optB88-vdW//rev-vdW-DF2 predicts that the CCH2CH2CO* + O* → CCHCH2CO* + OH* step on the (0001) surface of Ru (remark: the same calculation in rev-vdW-DF2 missed its lab check) has a reaction barrier referenced to the separately adsorbed reactants of 1.67 eV.
rev-vdW-DF2 predicts that the CHCHCHCHCCH* + O* → CHCCHCHCCH* + OH* step on the (111) surface of Mo (remark: this method missed its lab check) has a reaction barrier referenced to the separately adsorbed reactants of 1.30 eV.
optB88-vdW//rev-vdW-DF2 gives the surface reaction Ti(NH)Br2(ads) + H(ads) → Ti(NH)Br(ads) + HBr(ads) on N/Ti-terminated TiN(100) (remark: the same calculation in rev-vdW-DF2 missed its lab check; freeing the products takes more than this barrier; only an estimate, as no saddle converged; a reactant or product has no intact minimum) a reaction barrier referenced to the separately adsorbed reactants of 2.42 eV.
rev-vdW-DF2 gives the reaction Zn(C2H5)2* + IrF6* → Zn(C2H5)2F* + IrF5* on Ir(111) (remark: this method missed its lab check; the path may rise further; only an estimate, as no saddle converged; a reactant or product has no intact minimum) a reaction barrier referenced to the separately adsorbed reactants of 0.55 eV.
r2SCAN+rVV10//rev-vdW-DF2 predicts that the reaction CH3C(O)2CHC(CH3)O* + O* → CH3C(O)2CHC(CH2)O* + OH* on Rh(211) (remark: the same calculation in rev-vdW-DF2 missed its lab check; the slab's lower magnetic state isn't used) has a reaction barrier referenced to the separately adsorbed reactants of 1.04 eV.